HSE06 ΔSCF on r2SCAN geometries run on IGZO (space group P2/m), Zn–Ga complex (Zn_Ga–Ga_Zn), Ga and Zn ordered in rows, charge 0, atom: O with 3 Ga at 1.92 to 1.94 Å and 1 Zn at 2.45 Å, 1.9 Å from the defect (remark: such values missed their lab check) finished: O 1s XPS chemical shift vs. the equivalent site in the defect-free crystal = 0.41 eV, O 1s binding energy minus its site-averaged value in the defect-free lattice = 0.69 eV
CCSD(T)//ωB97X-D3(BJ) run on gas-phase dissociation InMe(NH2)2 → InMe(NH2) + NH2 (remark: not checked against measurements) finished: BDE(0 K) = 3.18 eV
r2SCAN+rVV10 run on short-circuited Pt(001)/PbTiO3(001)/Pt(001) capacitor with a tetragonal P4mm film, 17 cation planes thick, ending in PbO, at -3% biaxial strain, fcc Pt strained to fit the film, abrupt single-domain model, planes counted from the interface that the polarization points away from (remark: not checked against measurements) finished: DOS at the Fermi level in cation layer 1 = 0.18 per eV per cation, DOS at the Fermi level in cation layer 2 = 0.032 per eV per cation, DOS at the Fermi level in cation layer 3 = 0.0053 per eV per cation, DOS at the Fermi level in cation layer 4 = 0.00085 per eV per cation, DOS at the Fermi level in cation layer 5 = 0.00014 per eV per cation, DOS at the Fermi level in cation layer 6 = 2.3e-05 per eV per cation
r2SCAN+rVV10 run on Al substituting for Cu at the coincidence interface of Al-terminated θ-CuAl2(001) with two sheets of graphene, one antisite defect per 1.08 nm², 3:20 surface-cell match, 15° rotation, graphene strains of 3.5% and -0.4% (remark: not checked against measurements; an idealized interface, with no sites tried inside the graphene) finished: lowest segregation energy, referenced to a substitutional site in bulk CuAl2 (negative values favour segregation) = -0.07 eV
scalar-relativistic r2SCAN run on free pair of neutral ruthenium and rhenium atoms, spin treatment: unrestricted, state: lowest found finished: 2M_S at R = 1 Å = 3, 2M_S at R = 1.1 Å = 3, 2M_S at R = 1.2 Å = 3, 2M_S at R = 1.3 Å = 3, 2M_S at R = 1.4 Å = 3, 2M_S at R = 1.5 Å = 3
LAK + Boltzmann transport with a constant relaxation time run on Cu2ZrIn (space group Fm-3m), r2SCAN structure (remark: the same calculation in r2SCAN missed its lab check on Hall coefficients for a constant mean free path) finished: low-field ordinary Hall constant at 295 K (positive if hole-like) = -2.34 ×10⁻¹⁰ m³/C
r2SCAN+rVV10 run on isolated slab with 6 metal-atom layers built from bulk P42/nmc ZrO2 in the (001) orientation, Miller indices refer to a 3.6 × 3.6 × 5.2 Å cell, 2×1 supercell, clean surfaces (remark: not checked against measurements) finished: mean cation Bader charge Q_B in cation layer 1 from the surface, averaged over the upper and lower faces = 2.60 e, mean cation Bader charge Q_B in cation layer 2 from the surface, averaged over the upper and lower faces = 2.67 e, mean cation Bader charge Q_B in cation layer 3 from the surface, averaged over the upper and lower faces = 2.68 e
ωB97M-V//ωB97X-D3(BJ) run on reaction SiCl2(SH)⁺(g) → SiCl2(g) + SH⁺(g) (remark: not checked against measurements) finished: dissociation energy (T = 0 K) = 4.97 eV
transition-state theory on r2SCAN+rVV10 run on non-crystalline HfO2 with 6.7 surface OH groups per square nanometer, reaction MoO2Cl2 → MoO2Cl* + Cl* at a full inhibitor layer of ethanol (bound by EtOH + OH* → C2H5O* + H2O; 5.9 per nm²), surface cell area 1.19 nm², p = 10 Pa (remark: not checked against measurements; one patch of a glass that a learned potential made; with estimated vibrations) finished: log10 of the pre-exponential factor for the reaction from the adsorbed state in s⁻¹ at 400 °C = 11.7, log10[k(400 °C)/s⁻¹] for the adsorbed precursor state reacting = 4.9
LAK run on oxygen vacancy in Ru(0001)/a-HfO2/Ru(0001) stack, interface 2, a-HfO2 side, 3.3 Å from the electrode's surface plane, site bonded to 3 Hf, 10.5×10¹³ /cm² (remark: one site in one model) finished: Bader charge transfer from defect to electrode, in electrons gained by the electrode = 0.98
rev-vdW-DF2 run on cleavage of Rh(CH2CHCH2)(CH2CHCH)* into Rh(CH2CHCH2)* and CH2CHCH* on MnP-type RhSi(011) terminated by Si (axis convention b < a < c) (remark: the saddle has no imaginary mode on a rigid slab; the barrier may be too low, as DFT didn't follow the whole path) finished: length of the breaking Rh-C bond in the transition state = 3.22 angstrom, net adsorbate charge at the transition state from Bader analysis = -2.12 e, zero-point vibrational energy correction to the forward reaction barrier = -0.04 eV
HSE06 on r2SCAN geometries run on amorphous InZnO_x (In/Zn = 1/2), Zn atom (bonded to 4 O; 2.19 Å from the defect) at an O vacancy (charge +2; the missing O was bonded to 3 In and 2 Zn; nearest metals Zn at 2.2 Å, In at 2.4 Å, In at 2.4 Å, Zn at 2.4 Å and In at 2.6 Å) (remark: such values missed their lab check; a learned potential made the glass; the sign means little, as η is near 1) finished: C_Q (e²qQ/h) of ⁶⁷Zn = -12.5 MHz